First-principles data

Crystal, Space group, System, Method, Remark, Isotropic ²⁹Si hyperfine coupling a [MHz], Axial ²⁹Si hyperfine coupling b (A∥ = a + 2b) [MHz]
Si₂N₂O, Cmc2₁, "oxygen divacancy (VO–VO), charge -1, spin 1/2, about Cs symmetry, nucleus: Si with 3 N at 1.76 to 1.80 Å and 1 Si at 2.44 Å, 2.85 Å from the atom with the most spin, mean of 2 alike", hybrid DFT (HSE06), the isotropic part lacks core polarization, -10.3, -7.95